DFT results

We ran r²SCAN on a nearest-neighbor O_C–N_C pair in 4H-SiC (hh configuration (hexagonal C site + hexagonal C site), total magnetic moment 1 μB for q = +2 and 0 μB for q = +1, metastable configuration for q = +1) (remark: the pair isn't bound at some charges; such energies were too low in their lab check) and found that its vertical transition energy for radiative electron capture, initial charge state +2 is 0.58 eV, its E_opt (vertical), electron photoionization to the conduction band from charge +1 is 2.26 eV, its vertical emission energy for radiative hole capture at charge state +1 is 0.35 eV and its optical ionization energy (vertical) for hole detrapping from charge +2 is 2.02 eV.

We ran HISS on La on Hf's site next to interstitial Cu in monoclinic HfO2 [P21/c] (net spin 1 μB at charge +1 and 0 μB at charge 0) (remark: such values missed their lab check) and found that its vertical transition energy for radiative electron capture, initial charge state +1 is 1.82 eV and its E_opt (vertical), electron photoionization to the conduction band from charge 0 is 5.31 eV.